DFT results

Task: estimate the DD-PBE0 on HSE06 geometries result for B incorporated on the Si sublattice complexed with a C-on-Si antisite defect (B_Si–C_Si) in 4H-SiC in P6₃mc (4H polytype, charge 0, spin 1/2, on the quasi-cubic site of Si and the quasi-cubic site of Si, about C1 symmetry, nucleus: Si with 4 C at 1.88 to 1.92 Å, 4.31 Å from the atom with the most spin) (remark: the isotropic part lacks core polarization).
Answer: isotropic HFCC of ²⁹Si -16.4 MHz and anisotropic ²⁹Si hyperfine constant b (A∥ = a + 2b) -2.60 MHz

Task: estimate the r2SCAN on HSE06 geometries result for substitutional S complexed with substitutional Si (S_Ge–Si_Ge) in Ge (at the measured lattice, charge +1, spin 1/2, about Cs symmetry, nucleus: Si with 1 S at 2.26 Å and 3 Ge at 2.39 to 2.43 Å, part of the defect, 4.2 Å from the atom with the most spin) (remark: the isotropic part lacks core polarization).
Answer: isotropic HFCC of ²⁹Si -1.00 MHz and anisotropic ²⁹Si hyperfine constant b (A∥ = a + 2b) -1.26 MHz

Q: What does PBEsol on HSE06 geometries give for Bi on Si's site in β-Si3N4 in P63/m (charge -2, spin 1/2, about Cs symmetry, nucleus: Si with 4 N at 1.71 to 1.74 Å, 5.66 Å from the atom with the most spin, mean of 2 alike) (remark: the isotropic part lacks core polarization)?
A: The isotropic HFCC of ²⁹Si is -5.01 MHz and the anisotropic ²⁹Si hyperfine constant b (A∥ = a + 2b) is -0.21 MHz.

Q: What does r2SCAN on HSE06 geometries give for substitutional Al complexed with substitutional Au (Al_Si–Au_Si) in Si (charge 0, spin 1, about C3v symmetry, nucleus: Si with 3 Si at 2.34 to 2.36 Å and 1 Au at 2.42 Å, 2.42 Å from the atom with the most spin, mean of 3 alike) (remark: the ground state is unsure; the isotropic part lacks core polarization)?
A: The isotropic HFCC of ²⁹Si is -36.2 MHz and the anisotropic ²⁹Si hyperfine constant b (A∥ = a + 2b) is -13.5 MHz.